Computed values

Crystal	Symmetry	Theory	Magnetic moment [μ_B/atom]
Pt9Mn2Hf	P4/mmm, no. 123	DFT-r2SCAN	0.78